Calculations on CrAu4 (I4/m, #87) with hybrid DFT (HSE06) (remark: not the ground state; without LO-TO splitting) yield a highest zone-center phonon frequency of 176 cm⁻¹.

With DFT (r2SCAN), we obtain for La4CoIr3Ge4 (I-42m) a net magnetic moment of 0.08 μB per atom.